Calculated properties

the gas-phase dissociation GeO(OH) → Ge(OH) + O by r2SCAN-D4//ωB97X-D3(BJ) (remark: not checked against measurements) => bond dissociation energy at 0 K 4.34 eV